Simulation summary

* Ag2ClI (P3m1), +0.5% uniaxial strain along [11-20]: DFT (PBEsol) lowest optical phonon at the zone centre (negative if imaginary) 16.73 cm⁻¹